Calculated properties

We ran rev-vdW-DF2 on Hf(NH2)CpCl adsorbed on Hf/N-terminated HfN(100) and found that its shortest bond from adsorbate Hf to surface N is 2.24 Å, its shortest bond from adsorbate Hf to surface Hf is 3.12 Å, its shortest bond from adsorbate Cl to surface Hf is 2.60 Å, its shortest bond from adsorbate N to surface Hf is 2.22 Å, its longest Hf-C bond length within the adsorbate is 2.51 Å and its longest C-C bond length within the adsorbate is 1.44 Å.